DFT results

* Ru solute at the bcc Mo Σ17(530)[001] STGB, dopant on Mo site, 3.46 dopant atoms/nm²: r²SCAN (remark: the solute changed the boundary's structure) shortest Ru-Mo distance 2.45 Å, Bader charge of the Ru solute -0.85 e, expansion normal to the boundary, relative to the clean one -0.06 Å